Simulation summary

Formula	Symmetry	Case	Theory	Transition temperature Ttr for the first symmetry change of the mean structure (uMLIP molecular dynamics) [K]
TaO(AsO4)	Cmc21	temperature: 1200	PET-MAD, by heating in classical dynamics	112
TlFeO2	Ima2	temperature: 800	PET-OMat, by heating in classical dynamics	100
LaTa3WO12	Pm	temperature: 1200	PET-MAD, by heating in classical dynamics	338
TiSi5O12	P1	temperature: 1200	PET-MAD, by heating in classical dynamics	938
BaLaScHfO6	R3	temperature: 2400	PET-MAD, by heating in classical dynamics	525
LiGaSnF6	Pc	temperature: 800	PET-MAD, by heating in classical dynamics	75
LiGaSi2O6	Aea2	temperature: 1200	PET-MAD, by heating in classical dynamics	188
Ba3Ga2Al2O9	C2	temperature: 1200	PET-MAD, by heating in classical dynamics	262